Calculated properties

r²SCAN+rVV10 run on wurtzite AlN alloyed with Gd at 16.7% of the cation sites, (0001) film at +3% biaxial strain, one quasi-random Al40Gd8N48 cell, uniform polarization reversal through the layered hexagonal structure (remark: not checked against measurements) finished: ferroelectric switching energy barrier = 256.8 meV per formula unit, ΔE between final and initial polarization states, E_final − E_initial, with dopants kept on their original sites = 3.9 meV per formula unit
r²SCAN run on polar o-Hf₀.₅Zr₀.₅O₂ with 6.25% of the cations replaced by La and 1.56% of the O sites left vacant as compensation, (111) film at -2% biaxial strain, one quasi-random Hf15Zr15La2O63 cell, uniform polarization reversal with oxygen crossing the cation planes, through Pbcm (remark: not checked against measurements) finished: ferroelectric switching energy barrier = 137.1 meV per formula unit, ΔE between final and initial polarization states, E_final − E_initial, with dopants kept on their original sites = 13.2 meV per formula unit, spontaneous polarisation along c, taken as half the switched charge = 65.3 μC/cm2
r²SCAN run on wurtzite AlN with Zn on 16.7% of the cation sites and Zr on 16.7% of the cation sites, stress-free, one quasi-random Al32Zn8Zr8N48 cell, uniform polarization reversal through the layered hexagonal structure (remark: not checked against measurements) finished: ferroelectric switching energy barrier = 178.3 meV per formula unit, ΔE between final and initial polarization states, E_final − E_initial, with dopants kept on their original sites = -7.8 meV per formula unit, spontaneous polarisation along c, taken as half the switched charge = 119.0 μC/cm2
r²SCAN run on wurtzite ZnO alloyed with Mg at 50% of the cation sites, (0001) film at +1% biaxial strain, one quasi-random Zn24Mg24O48 cell, lowest unconstrained path found for polarization reversal in 48 formula units (remark: not checked against measurements) finished: ferroelectric switching energy barrier = 50.3 meV per formula unit